## Ni3Ga4Al3 (space group Im-3m)
r2SCAN results
theoretical density: 6.20 g/cm³
energy relative to competing phases: 55 meV/atom
cohesive energy per atom: 3.98 eV per atom
density of states at the Fermi energy: 0.25 per eV per atom

## BaHg2O2 (space group C2/m)
r2SCAN results
theoretical density: 7.86 g/cm³
energy relative to competing phases: 42 meV/atom
cohesive energy per atom: 3.11 eV per atom

## InSb2Se4Br (space group R3m)
r²SCAN+rVV10 results
theoretical density: 5.67 g/cm³
cohesive energy per atom: 3.03 eV per atom

## monoclinic Ru3Rh3Ge8 (space group #5)
r2SCAN results
theoretical density: 8.98 g/cm³
cohesive energy per atom: 5.12 eV per atom
density of states at the Fermi energy: 0.43 per eV per atom

## orthorhombic Ba3NbSbAs2O (space group #62)
r²SCAN+rVV10 results
theoretical density: 4.93 g/cm³
energy relative to competing phases: 62 meV/atom
cohesive energy per atom: 4.74 eV per atom

## hexagonal Sc2CuC (space group #194)
PBE results
theoretical density: 4.29 g/cm³
energy relative to competing phases: 106 meV/atom
cohesive energy per atom: 5.20 eV per atom
density of states at the Fermi energy: 0.72 per eV per atom

## tetragonal HfHgBi (space group #129)
r2SCAN results
theoretical density: 12.91 g/cm³
energy relative to competing phases: 37 meV/atom
cohesive energy per atom: 3.17 eV per atom
density of states at the Fermi energy: 0.39 per eV per atom

## orthorhombic Zr2ZnN (space group #63)
r2SCAN results
theoretical density: 6.97 g/cm³
energy relative to competing phases: 11 meV/atom
density of states at the Fermi energy: 0.48 per eV per atom

## tetragonal NaTmTl2 (space group #123)
r2SCAN results
theoretical density: 9.74 g/cm³
density of states at the Fermi energy: 0.508 per eV per atom

## tetragonal Sc5Pt2Sb (space group #140)
r2SCAN results
theoretical density: 7.25 g/cm³
energy relative to competing phases: 24 meV/atom
cohesive energy per atom: 5.30 eV per atom
density of states at the Fermi energy: 0.65 per eV per atom

## NiGeSe (space group Pmn21)
r²SCAN+rVV10 results
theoretical density: 7.05 g/cm³
cohesive energy per atom: 4.23 eV per atom
density of states at the Fermi energy: 0.254 per eV per atom

## orthorhombic Li3AuS2 (space group #72)
r²SCAN+D4 results
theoretical density: 4.63 g/cm³
energy relative to competing phases: -5 meV/atom

## RbInMo2O8 (space group R-3)
r2SCAN results
theoretical density: 4.30 g/cm³
cohesive energy per atom: 5.22 eV per atom

## RbVNF3 (space group P4mm)
r2SCAN results
theoretical density: 3.51 g/cm³
energy relative to competing phases: 324 meV/atom
cohesive energy per atom: 4.49 eV per atom

## BiAlTe (space group R-3m)
r²SCAN+D4 results
theoretical density: 5.80 g/cm³
energy relative to competing phases: 45 meV/atom

## trigonal CdSb2O6 (space group #162)
r2SCAN results
theoretical density: 6.49 g/cm³
energy relative to competing phases: -47 meV/atom
cohesive energy per atom: 4.12 eV per atom

## monoclinic In3AlSe5S (space group #6)
r²SCAN+rVV10 results
theoretical density: 5.15 g/cm³

## trigonal SnSb2Te3 (space group #164)
r2SCAN results
theoretical density: 6.61 g/cm³
energy relative to competing phases: 145 meV/atom
cohesive energy per atom: 2.54 eV per atom
density of states at the Fermi energy: 0.57 per eV per atom

## CaLa2Bi2Te3 (space group I4/mmm)
r2SCAN results
theoretical density: 6.99 g/cm³
energy relative to competing phases: 41 meV/atom
cohesive energy per atom: 4.17 eV per atom
density of states at the Fermi energy: 0.07 per eV per atom

## monoclinic CsGaO2 (space group #15)
r2SCAN results
theoretical density: 4.51 g/cm³
energy relative to competing phases: 89 meV/atom
cohesive energy per atom: 4.21 eV per atom

## Zr2MoO6F2 (space group Cmm2)
r²SCAN+rVV10 results
theoretical density: 4.76 g/cm³
energy relative to competing phases: 40 meV/atom
cohesive energy per atom: 6.56 eV per atom

## tetragonal LiMg2Ga (space group #139)
r2SCAN results
theoretical density: 2.82 g/cm³
cohesive energy per atom: 2.14 eV per atom
density of states at the Fermi energy: 0.24 per eV per atom

## orthorhombic AgTaWO6 (space group #44)
r2SCAN results
theoretical density: 6.80 g/cm³
energy relative to competing phases: 50 meV/atom
cohesive energy per atom: 6.21 eV per atom

## triclinic K4SnO4 (space group #2)
r²SCAN+rVV10 results
theoretical density: 3.19 g/cm³
energy relative to competing phases: -81 meV/atom
cohesive energy per atom: 3.78 eV per atom
lab value: density 3.12 g/cm³

## filled skutterudite ThRu4P12
r2SCAN results
theoretical density: 6.36 g/cm³
energy relative to competing phases: -16 meV/atom
cohesive energy per atom: 5.00 eV per atom

## hexagonal CaCu2Au3 (space group #191)
r2SCAN results
theoretical density: 11.37 g/cm³
energy relative to competing phases: 65 meV/atom
cohesive energy per atom: 3.70 eV per atom
density of states at the Fermi energy: 0.40 per eV per atom

## monoclinic Zn2Te3O8 (space group #15)
r²SCAN+rVV10 results
theoretical density: 5.69 g/cm³
energy relative to competing phases: -13 meV/atom
cohesive energy per atom: 3.92 eV per atom

## tetragonal AgFeSe2 (space group #115)
r²SCAN+rVV10 results
theoretical density: 5.65 g/cm³
cohesive energy per atom: 3.63 eV per atom

## cubic La3ThAs4 (space group #221)
r2SCAN results
theoretical density: 6.81 g/cm³
energy relative to competing phases: 13 meV/atom
cohesive energy per atom: 5.45 eV per atom
density of states at the Fermi energy: 0.25 per eV per atom

## Lu2IrGeTe (space group R3m)
r2SCAN results
theoretical density: 10.57 g/cm³
energy relative to competing phases: 48 meV/atom
cohesive energy per atom: 5.54 eV per atom
density of states at the Fermi energy: 0.49 per eV per atom

## hexagonal BaAuP (space group #194)
r²SCAN+rVV10 results
theoretical density: 7.98 g/cm³
cohesive energy per atom: 4.23 eV per atom
density of states at the Fermi energy: 0.08 per eV per atom

## orthorhombic PON (space group #46)
PBEsol results
theoretical density: 2.50 g/cm³